Computed values

| compound | system | method | remark | result |
|---|---|---|---|---|
| non-crystalline InGaZnO4 formed by cooling at 270 kelvin per picosecond | O atom (bonded to 1 In and 2 Ga at 1.82 to 2.15 Å), defect-free, quenched sample 8 | LAK on r2SCAN geometries | such values missed their lab check; a learned potential made the glass | electric quadrupole coupling constant C_Q of the O-17 nucleus 4.39 MHz |
| In2O3 in the amorphous phase | O atom (bonded to 3 In; 2.97 Å from the defect) at an O vacancy (charge +2; the missing O was bonded to 4 In; nearest metals In at 2.3 Å, In at 2.5 Å, In at 2.5 Å, In at 2.6 Å and In at 3.1 Å) | LAK on r2SCAN geometries | such values missed their lab check; a learned potential made the glass | electric quadrupole coupling constant C_Q of the O-17 nucleus 5.60 MHz |
| amorphous 1:3:6 indium-gallium-zinc oxide | O atom (neighbours Ga at 1.80 Å (which has 4 O), Ga at 1.85 Å (4 O), Zn at 2.06 Å (4 O); 3.22 Å from the defect) at an O vacancy (charge +2; the missing O was bonded to 2 Ga and 1 Zn; nearest metals Ga at 1.8 Å, Zn at 2.0 Å, Ga at 2.7 Å, Zn at 3.0 Å and Zn at 3.5 Å) | r²SCAN | such values missed their lab check; a learned potential made the glass; includes a lasting rearrangement of the glass; the sign means little, as η is near 1 | electric quadrupole coupling constant C_Q of the O-17 nucleus 5.29 MHz; asymmetry parameter of the nuclear quadrupole interaction 0.91 |
| amorphous 2:2:1 indium-gallium-zinc oxide | O atom (bonded to 2 In and 2 Ga at 1.86 to 2.31 Å), defect-free, quenched sample 3 | LAK on r2SCAN geometries | such values missed their lab check; a learned potential made the glass | electric quadrupole coupling constant C_Q of the O-17 nucleus 2.89 MHz |
| amorphous 3:1:1 indium-gallium-zinc oxide | O atom (bonded to 2 In, 1 Ga and 1 Zn at 1.89 to 2.39 Å), defect-free, quenched sample 1 | r²SCAN | such values missed their lab check; a learned potential made the glass | electric quadrupole coupling constant C_Q of the O-17 nucleus -3.45 MHz; asymmetry parameter of the nuclear quadrupole interaction 0.78 |
| amorphous In-Ga-Zn oxide (In:Ga:Zn = 4:1:1) | O atom (neighbours Ga at 1.90 Å (which has 4 O), In at 2.23 Å (5 O), In at 2.26 Å (6 O), In at 2.28 Å (6 O); 3.59 Å from the defect) at an O vacancy holding one H (charge -1; as H on metal; the missing O was bonded to 1 In and 2 Ga; nearest metals Zn at 1.7 Å, In at 1.8 Å, In at 2.3 Å, In at 2.4 Å and Ga at 3.5 Å) | LAK on r2SCAN geometries | such values missed their lab check; a learned potential made the glass; metals trap two of the electrons, and in HSE06 such forms are almost never as stable as charge +1 | electric quadrupole coupling constant C_Q of the O-17 nucleus 2.04 MHz; asymmetry parameter of the nuclear quadrupole interaction 0.17 |
| gallium zinc oxide (amorphous, 1 Ga per 2 Zn) | O atom (bonded to 1 Ga and 3 Zn; 3.58 Å from the defect) at interstitial H (charge +1; as a hydroxyl; nearest metals Ga at 2.4 Å, Zn at 2.4 Å, Zn at 2.4 Å, Zn at 2.7 Å and Zn at 2.9 Å) | HSE06 on r2SCAN geometries | such values missed their lab check; a learned potential made the glass; includes a lasting rearrangement of the glass | electric quadrupole coupling constant C_Q of the O-17 nucleus -2.77 MHz |
| amorphous In-Ga-Zn oxide (In:Ga:Zn = 1:3:2) | O atom (bonded to 2 Ga and 1 Zn; 3.65 Å from the defect) at interstitial H (charge -1; as H on metal; nearest metals Ga at 1.5 Å, Zn at 2.6 Å, Ga at 3.0 Å, Ga at 3.0 Å and Ga at 3.1 Å) | LAK on r2SCAN geometries | such values missed their lab check; a learned potential made the glass; usually not the lowest form at this charge | electric quadrupole coupling constant C_Q of the O-17 nucleus 4.09 MHz |
| amorphous In-Ga-Zn oxide (In:Ga:Zn = 2:1:2) | O atom (bonded to 2 In, 1 Ga and 1 Zn at 1.89 to 2.18 Å), defect-free, quenched sample 1 | r2SCAN with semicore states | such values missed their lab check; a learned potential made the glass | electric quadrupole coupling constant C_Q of the O-17 nucleus -1.42 MHz |
| amorphous In-Ga oxide (In:Ga = 3:1) | O atom (bonded to 2 In and 1 Ga; 2.88 Å from the defect) at an O vacancy holding one H (charge -1; as H on metal; the missing O was bonded to 3 In and 1 Ga; nearest metals Ga at 1.6 Å, In at 2.3 Å, In at 2.6 Å, In at 3.0 Å and In at 3.6 Å) | HSE06 on r2SCAN geometries | such values missed their lab check; a learned potential made the glass; it may ionize in a larger cell; metals trap two of the electrons, and in HSE06 such forms are almost never as stable as charge +1 | electric quadrupole coupling constant C_Q of the O-17 nucleus 4.78 MHz |
| amorphous 1:1:2 indium-gallium-zinc oxide | O atom (bonded to 1 In, 1 Ga and 2 Zn; 2.19 Å from the defect) at interstitial H (charge +1; as a hydroxyl; nearest metals In at 2.5 Å, In at 2.6 Å, Zn at 2.7 Å, In at 2.8 Å and Zn at 2.8 Å) | r²SCAN | such values missed their lab check; a learned potential made the glass | electric quadrupole coupling constant C_Q of the O-17 nucleus 2.30 MHz; asymmetry parameter of the nuclear quadrupole interaction 0.47 |
| amorphous 2:1:1 indium-gallium-zinc oxide | O atom (bonded to 2 In, 1 Ga and 1 Zn; 2.94 Å from the defect) at an O vacancy (charge 0; the missing O was bonded to 1 In, 1 Ga and 1 Zn; nearest metals Ga at 1.4 Å, In at 1.8 Å, Zn at 2.0 Å, In at 3.6 Å and In at 3.8 Å) | LAK on r2SCAN geometries | such values missed their lab check; a learned potential made the glass | electric quadrupole coupling constant C_Q of the O-17 nucleus 0.86 MHz |
| amorphous Ga-Zn oxide (Ga:Zn = 2:1) | O atom (bonded to 1 Ga and 3 Zn at 1.80 to 2.11 Å), defect-free, quenched sample 2 | r²SCAN | such values missed their lab check; a learned potential made the glass | electric quadrupole coupling constant C_Q of the O-17 nucleus -5.03 MHz; asymmetry parameter of the nuclear quadrupole interaction 0.23 |
| amorphous 5:1:6 indium-gallium-zinc oxide | O atom (bonded to 2 In and 2 Zn; 3.16 Å from the defect) at an O vacancy (charge +2; the missing O was bonded to 3 In and 1 Zn; nearest metals In at 2.4 Å, In at 2.5 Å, Zn at 2.7 Å, In at 2.9 Å and Zn at 3.1 Å) | LAK on r2SCAN geometries | such values missed their lab check; a learned potential made the glass | electric quadrupole coupling constant C_Q of the O-17 nucleus -2.93 MHz |
| Ga2O3 in the amorphous phase | O atom (bonded to 3 Ga; 3.87 Å from the defect) at an O vacancy holding one H (charge -1; as H on metal; the missing O was bonded to 3 Ga; nearest metals Ga at 1.5 Å, Ga at 1.7 Å, Ga at 2.2 Å, Ga at 2.9 Å and Ga at 3.4 Å) | r²SCAN | such values missed their lab check; a learned potential made the glass; metals trap two of the electrons, and in HSE06 such forms are almost never as stable as charge +1; includes a lasting rearrangement of the glass | electric quadrupole coupling constant C_Q of the O-17 nucleus 5.16 MHz; asymmetry parameter of the nuclear quadrupole interaction 0.60 |
| indium zinc oxide (amorphous, 1 In per 3 Zn) | O atom (bonded to 1 In and 3 Zn; 3.44 Å from the defect) at interstitial H (charge -1; as a hydroxyl; nearest metals Zn at 2.2 Å, Zn at 2.3 Å, Zn at 2.4 Å, Zn at 2.6 Å and In at 2.8 Å) | r²SCAN | such values missed their lab check; a learned potential made the glass; it may ionize in a larger cell; metals trap two of the electrons, and in HSE06 such forms are almost never as stable as charge +1 | electric quadrupole coupling constant C_Q of the O-17 nucleus 2.55 MHz; asymmetry parameter of the nuclear quadrupole interaction 0.68 |
| amorphous 1:2:1 indium-gallium-zinc oxide | O atom (bonded to 2 Ga and 1 Zn; 2.70 Å from the defect) at an O vacancy (charge +2; the missing O was bonded to 1 In and 2 Ga; nearest metals In at 1.8 Å, Ga at 2.1 Å, Ga at 2.9 Å, Zn at 3.2 Å and Ga at 3.3 Å) | r²SCAN | such values missed their lab check; a learned potential made the glass | electric quadrupole coupling constant C_Q of the O-17 nucleus 5.34 MHz; asymmetry parameter of the nuclear quadrupole interaction 0.50 |
| amorphous In-Zn oxide (In:Zn = 1:5) | O atom (bonded to 4 Zn; 3.49 Å from the defect) at an O vacancy (charge 0; the missing O was bonded to 4 Zn; nearest metals Zn at 1.5 Å, Zn at 1.8 Å, Zn at 2.0 Å, Zn at 2.4 Å and Zn at 3.2 Å) | HSE06 on r2SCAN geometries | such values missed their lab check; a learned potential made the glass | electric quadrupole coupling constant C_Q of the O-17 nucleus 3.26 MHz |
| amorphous In-Ga-Zn oxide (In:Ga:Zn = 2:3:1) | O atom (bonded to 1 In, 1 Ga and 1 Zn; 2.78 Å from the defect) at an O vacancy holding two H (charge 0; as two H on metals; the missing O was bonded to 2 In, 1 Ga and 1 Zn; nearest metals In at 1.8 Å, Ga at 2.1 Å, Zn at 2.4 Å, In at 2.4 Å and In at 3.4 Å) | r²SCAN | such values missed their lab check; a learned potential made the glass | electric quadrupole coupling constant C_Q of the O-17 nucleus 5.64 MHz; asymmetry parameter of the nuclear quadrupole interaction 0.50 |
| indium gallium oxide (amorphous, 1 In per 2 Ga) | O atom (bonded to 1 In and 2 Ga at 1.87 to 2.21 Å), defect-free, quenched sample 2 | r²SCAN | such values missed their lab check; a learned potential made the glass | electric quadrupole coupling constant C_Q of the O-17 nucleus 4.22 MHz; asymmetry parameter of the nuclear quadrupole interaction 0.54 |
| amorphous In-Ga-Zn oxide (In:Ga:Zn = 10:1:1) | O atom (bonded to 3 In; 3.72 Å from the defect) at interstitial H (charge -1; as H on metal; nearest metals In at 1.8 Å, In at 1.8 Å, In at 3.2 Å, In at 3.3 Å and In at 3.5 Å) | LAK on r2SCAN geometries | such values missed their lab check; a learned potential made the glass; usually not the lowest form at this charge; includes a lasting rearrangement of the glass | electric quadrupole coupling constant C_Q of the O-17 nucleus 4.97 MHz |
| amorphous In-Ga-Zn oxide (In:Ga:Zn = 3:1:2) | O atom (bonded to 1 In and 2 Zn; 3.86 Å from the defect) at interstitial H (charge -1; as H on metal; nearest metals In at 1.8 Å, Ga at 2.2 Å, Zn at 2.3 Å, In at 3.1 Å and In at 3.3 Å) | r²SCAN | such values missed their lab check; a learned potential made the glass; usually not the lowest form at this charge | electric quadrupole coupling constant C_Q of the O-17 nucleus 3.08 MHz; asymmetry parameter of the nuclear quadrupole interaction 0.35 |